r2SCAN ΔSCF on r2SCAN+rVV10 geometries gives a surface N atom (bonded to H and Si, and to Zr of the adsorbate; accepting an H bond from N, donating an H bond to N; 0.1 Å above the adsorbate-free surface's top heavy atom) beside the adsorbed product of the step N-H* + ZrCp(NMe2)3 → N-Zr(C5H5)(NMe2)2* + HNMe2 on β-Si3N4(0001) with 6.0 NH2 and 6.0 NH per nm² (coverage 0.67 per nm²) (remark: its lab check passed, but had no case like this; the product may have lower forms) a binding energy Eb of the nitrogen 1s level with respect to the vacuum level of the surface without adsorbates (calibrated to one measured line) of 400.24 eV, a ΔBE(N 1s) vs. the substrate peak of -0.18 eV, an initial-state contribution to the N 1s core-level shift relative to the substrate peak of -0.07 eV and a core-hole screening contribution to the N 1s BE shift relative to the substrate signal of -0.11 eV.
PBEsol ΔSCF on r2SCAN+rVV10 geometries predicts that an N atom (in C6H18MoN3; bonded to 2 C and Mo; one of 3 alike) of reacted Mo(NMe2)4 (split into C6H18MoN3 (on O) and C2H6N (on Si)) on dried amorphous SiO2 surface with strained, exposed Si and a free OH density of 1.4 nm⁻² (coverage 0.69 per nm²) (remark: its lab check passed, but had no case like this; one small patch, and a learned potential made the glass; the surface is metastable, as it has a lower form; other products may be lower) has a binding energy Eb of the nitrogen 1s level with respect to the vacuum level of the surface without adsorbates (calibrated to one measured line) of 403.52 eV.